Calculated properties

* film of CsBr(110) on GaSb(110): r2SCAN+rVV10 with HSE06 band edges VBO (film relative to the substrate) -1.88 eV, CBO (film relative to the substrate) 3.07 eV
* film of TiO₂(112) (I4₁/amd) on La₃TaO₇(100): r2SCAN+rVV10 with HSE06 band edges VBO (film relative to the substrate) -2.82 eV, CBO (film relative to the substrate) -4.15 eV
* film of ScAlN₂(010) [wurtzite (10-10)] on AlF₃(011̄2), coincidence cell 3: r2SCAN+rVV10 with HSE06 band edges VBO (film relative to the substrate) 7.80 eV, CBO (film relative to the substrate) 1.26 eV
* I-42d ZnGeAs2(100) on I4/mmm Ba2HfS4(001): r2SCAN+rVV10 with HSE06 band edges VBO (film relative to the substrate) 1.99 eV, CBO (film relative to the substrate) 1.39 eV
* film of LiI(100) on SnO₂(100): r2SCAN+rVV10 with HSE06 band edges VBO (film relative to the substrate) 2.56 eV, CBO (film relative to the substrate) 4.67 eV
* film of Na₃P(101̄1) on CuGaS₂(101): r2SCAN+rVV10 with HSE06 band edges VBO (film relative to the substrate) 1.05 eV, CBO (film relative to the substrate) 0.0265 eV
* film of cubic ZnS(110) on ThO₂(110): r2SCAN+rVV10 with HSE06 band edges VBO (film relative to the substrate) 1.69 eV, CBO (film relative to the substrate) -0.940 eV
* film of cubic SrZrO₃(100) on RbF(100): r2SCAN+rVV10 with HSE06 band edges VBO (film relative to the substrate) 3.34 eV, CBO (film relative to the substrate) 0.450 eV
* film of orthorhombic SrZrO₃(010) on Te(101̄0): r2SCAN+rVV10 with HSE06 band edges VBO (film relative to the substrate) -2.35 eV, CBO (film relative to the substrate) 2.54 eV
* film of Rb₂HgO₂(001) on WSe₂(0001): r2SCAN+rVV10 with HSE06 band edges VBO (film relative to the substrate) 0.416 eV, CBO (film relative to the substrate) 2.39 eV
* film of cubic ZnS(110) on CuGaS₂(110): r2SCAN+rVV10 with HSE06 band edges VBO (film relative to the substrate) -0.915 eV, CBO (film relative to the substrate) 0.306 eV
* C2/c VS4(11-1) on F-43m CdTe(111)B: r2SCAN+rVV10 with HSE06 band edges VBO (film relative to the substrate) -0.490 eV, CBO (film relative to the substrate) -0.222 eV
* film of ZrSe₃(101) on trigonal Si₃N₄(101̄0), coincidence cell 2: r2SCAN+rVV10 with HSE06 band edges VBO (film relative to the substrate) 0.909 eV, CBO (film relative to the substrate) -4.29 eV
* I-43d Sc4C3(110) on Fm-3m PbSe(110): r2SCAN+rVV10 with HSE06 band edges VBO (film relative to the substrate) 0.633 eV, CBO (film relative to the substrate) 1.29 eV
* film of YCuS₂(001) on Mg₂V₂O₇(001): r2SCAN+rVV10 with HSE06 band edges VBO (film relative to the substrate) 2.30 eV, CBO (film relative to the substrate) 0.726 eV
* Fm-3m NiO(100) on R-3m CuFeO2(01-12): r2SCAN+rVV10 with HSE06 band edges VBO (film relative to the substrate) -1.09 eV, CBO (film relative to the substrate) 1.83 eV
* film of hexagonal MoS₂(0001) on ZnTe(111)B: r2SCAN+rVV10 with HSE06 band edges VBO (film relative to the substrate) -1.02 eV, CBO (film relative to the substrate) -1.61 eV
* film of SrHCl(001) on LaOS(201): r2SCAN+rVV10 with HSE06 band edges VBO (film relative to the substrate) -1.89 eV, CBO (film relative to the substrate) 0.634 eV
* film of ZnF₂(110) on CdZnTe₂(100) [zincblende (110)], coincidence cell 2: r2SCAN+rVV10 with HSE06 band edges VBO (film relative to the substrate) -4.69 eV, CBO (film relative to the substrate) -0.0637 eV
* film of SrTiO₃(110) on ScPtSb(110): r2SCAN+rVV10 with HSE06 band edges VBO (film relative to the substrate) -3.40 eV, CBO (film relative to the substrate) -0.841 eV
* film of Ba₂OTe(001) on rhombohedral InSe(0001): r2SCAN+rVV10 with HSE06 band edges VBO (film relative to the substrate) 0.825 eV, CBO (film relative to the substrate) 2.12 eV
* film of Bi₄Ge₃O₁₂(110) on NaYS₂(101̄1): r2SCAN+rVV10 with HSE06 band edges VBO (film relative to the substrate) -1.67 eV, CBO (film relative to the substrate) -0.270 eV
* film of ScAlO₃(100) on Ba₂HfS₄(001): r2SCAN+rVV10 with HSE06 band edges VBO (film relative to the substrate) -1.83 eV, CBO (film relative to the substrate) 3.09 eV
* P63/mmc CaIn2P2(0001) on P21/m TiS3(001): r2SCAN+rVV10 with HSE06 band edges VBO (film relative to the substrate) 0.0723 eV, CBO (film relative to the substrate) 0.127 eV
* film of SrAl₄O₇(100) on monoclinic Ga₂O₃(100): r2SCAN+rVV10 with HSE06 band edges VBO (film relative to the substrate) 0.350 eV, CBO (film relative to the substrate) 1.77 eV
* film of KSmS₂(0001) on rhombohedral Al₂O₃(0001): r2SCAN+rVV10 with HSE06 band edges (remark: 4f levels left out) VBO (film relative to the substrate) 2.66 eV, CBO (film relative to the substrate) -2.44 eV
* film of cubic GaN(110) on t-HfO₂(100): r2SCAN+rVV10 with HSE06 band edges VBO (film relative to the substrate) 1.53 eV, CBO (film relative to the substrate) -1.77 eV; vs lab value: the interface of GaN with HfO2: valence band offset = 0.3 eV (in size), conduction band offset = 0.9 eV (HfO2's edge is the higher, PEALD HfO2, XPS)
* film of PbF₄(001) on ZnGa₂O₄(100): r2SCAN+rVV10 with HSE06 band edges VBO (film relative to the substrate) -2.42 eV, CBO (film relative to the substrate) -3.08 eV
* Pnma YScO3(001) on Pnma Sb2Se3(100): r2SCAN+rVV10 with HSE06 band edges VBO (film relative to the substrate) -1.62 eV, CBO (film relative to the substrate) 3.34 eV
* film of KBr(100) on TiO₂(100) (P4₂/mnm): r2SCAN+rVV10 with HSE06 band edges VBO (film relative to the substrate) 1.38 eV, CBO (film relative to the substrate) 3.53 eV
* Pm-3m KTaO3(100) on I-42m Cu2HgGeS4(001): r2SCAN+rVV10 with HSE06 band edges VBO (film relative to the substrate) -2.34 eV, CBO (film relative to the substrate) 0.00225 eV
* film of RuSi(100) on Sr₄P₂O(001): r2SCAN+rVV10 with HSE06 band edges VBO (film relative to the substrate) 0.791 eV, CBO (film relative to the substrate) -0.418 eV